DFT results

IrBaGe (P4/nmm), (100) face, thickness t = 8.4 Å by HISS+SOC (remark: doubtful: it includes the strain energy of another functional's geometry) → specific surface energy 0.8 J m-2
Zr3Lu4O12 (P-1), Sc substituting for Zr (site 2 of 2), 1/6 substitution by GGA-PBEsol → total magnetization of the cell 1 μB, largest local magnetic moment (spin contribution) 0.140 μB